single adsorbed silver atom on (111)-oriented copper strained 3% in biaxial tension by r²SCAN+rVV10 => closest Cu separation at the diffusion saddle point (lowest-barrier hop) 2.48 Å, height h at the TS of the most favorable hop, above the top atom of the clean surface 2.01 Å, net Bader charge at the saddle point of the lowest-energy hopping path -0.01 e, abs(ms) of the adatom from Hirshfeld partitioning, saddle point of the lowest-barrier hop 0.00 μ_B